Calculated properties

compound, symmetry, functional, result
RbCo2Se3, Cmcm, DFT-r2SCAN, 1D u_rms(Rb) at 298 K 0.190 Å; 1D u_rms(Co) at 298 K 0.132 Å; 1D u_rms(Se) at 298 K 0.154 Å
AgMnF4, P21/c, r2SCAN+U, 1D u_rms(Ag) at 298 K 0.170 Å; 1D u_rms(Mn) at 298 K 0.096 Å; 1D u_rms(F) at 298 K 0.134 Å
WC-type MoN, -, DFT-r2SCAN, 1D u_rms(Mo) at 298 K 0.051 Å; 1D u_rms(N) at 298 K 0.068 Å
Ba4Cu3ScO9, Pm-3n, DFT-r2SCAN, 1D u_rms(Ba) at 298 K 0.075 Å; 1D u_rms(Cu) at 298 K 0.067 Å; 1D u_rms(Sc) at 298 K 0.066 Å; 1D u_rms(O) at 298 K 0.086 Å
YCo2Si2, I4/mmm, DFT-r2SCAN, 1D u_rms(Y) at 298 K 0.065 Å; 1D u_rms(Co) at 298 K 0.059 Å; 1D u_rms(Si) at 298 K 0.063 Å
La3Cu3Bi4, I-43d, r2SCAN+rVV10, 1D u_rms(La) at 298 K 0.085 Å; 1D u_rms(Cu) at 298 K 0.099 Å; 1D u_rms(Bi) at 298 K 0.081 Å
Cd2PCl2, P21/c, DFT-r2SCAN, 1D u_rms(Cd) at 298 K 0.156 Å; 1D u_rms(P) at 298 K 0.101 Å; 1D u_rms(Cl) at 298 K 0.148 Å
NaSmS2, R-3m, DFT-r2SCAN, 1D u_rms(Na) at 298 K 0.136 Å; 1D u_rms(Sm) at 298 K 0.088 Å; 1D u_rms(S) at 298 K 0.092 Å